DFT results

| Compound | Symmetry | System | Theory | Remark | Equilibrium log₁₀[c_pair/(c_1 c_2)] in dilute solution at 100 °C (c_1 and c_2 for unpaired atoms, all concentrations per host atom) | Equilibrium log₁₀[c_pair/(c_1 c_2)] in dilute solution at 400 °C (c_1 and c_2 for unpaired atoms, all concentrations per host atom) |
|---|---|---|---|---|---|---|
| Cu (copper) | Fm3̄m, no. 225 | Co-C pair (Co on Cu's site and interstitial C), supercell with 108 lattice sites | r²SCAN | not checked against measurements; the functionals find different magnetic states; a lower filling of the d orbitals may be missing; only an order of magnitude, with no vibrational entropy | 8.3 | 4.9 |